| formula | case | method | remark | result |
|---|---|---|---|---|
| interstitial O defect in the near-interface region of a SiO₂/4H-SiC(112̄0) stack | 1.7 Å into the 4H-SiC from interface 2, bonded to 3 Si at charge +2, bonded to 1 C + 1 Si at charge -2 | HISS | one site in one model; a metastable level in HSE06; includes a wider rearrangement of the stack; the defect moves or rebonds away from this site; the same calculation in HSE06 missed its lab check | transition level above valence band of 4H-SiC (+1/0) 0.55 eV |
| a Si vacancy near the interface of Al2O3 on 4H-SiC(0001) | 5.9 Å into the 4H-SiC from interface 1, the Si face, (0001), of 4H-SiC against Al2O3, at a site bonded to 4 C | HISS | one site in one model; the defect moves or rebonds away from this site; the same calculation in HSE06 missed its lab check | transition level above valence band of 4H-SiC (+2/+1) 1.56 eV; transition level above valence band of 4H-SiC (+1/0) 2.41 eV; transition level above valence band of 4H-SiC (0/-1) 1.99 eV |